Calculated properties

| Formula | Space group | Method | Result |
|---|---|---|---|
| AgCuO₂(100) | C2/m | r2SCAN | workfunction 5.8 eV |
| LuOAt | P4/nmm | HSE06+D3 | net spin moment 0.0 μB/atom |